{"compound": "β-Si3N4", "space_group": "P63/m", "system": "Ge on Si's site next to a vacancy of N, charge 0, spin 1/2, on the N site with 3 Si at a mean 1.73 Å, about Cs symmetry, nucleus: N with 3 Si at 1.73 to 1.75 Å, 3.69 Å from the atom with the most spin, mean of 2 alike", "method": "r2SCAN on HSE06 geometries", "C_Q(¹⁴N) [MHz]": -2.28, "integrated spin magnetization in the atom's Voronoi volume [electrons]": 0.016}
{"compound": "wurtzite GaN", "space_group": "P63mc", "system": "As on N's site, charge +1, spin 1/2, about C1 symmetry, nucleus: N with 4 Ga at 1.93 to 1.97 Å, 3.2 Å from the atom with the most spin", "method": "PBEsol on HSE06 geometries", "remark": "the sign means little, as η is near 1", "C_Q(¹⁴N) [MHz]": -0.30}
{"compound": "w-AlN", "system": "oxygen-on-nitrogen substitution neighboring a vacancy on the nitrogen sublattice, charge +1, spin 1/2, about Cs symmetry, nucleus: N with 4 Al at 1.88 to 1.90 Å, 3.56 Å from the atom with the most spin, mean of 2 alike", "method": "r2SCAN on HSE06 geometries", "C_Q(¹⁴N) [MHz]": -0.33, "integrated spin magnetization in the atom's Voronoi volume [electrons]": 0.031}
{"compound": "sinoite (Si2N2O)", "system": "copper-on-silicon substitution, charge +1, spin 2, about C1 symmetry, nucleus: N with 2 Si at 1.76 Å and 1 Cu at 1.85 Å, 1.85 Å from the atom with the most spin", "method": "r2SCAN on HSE06 geometries", "C_Q(¹⁴N) [MHz]": 2.32, "integrated spin magnetization in the atom's Voronoi volume [electrons]": 0.754}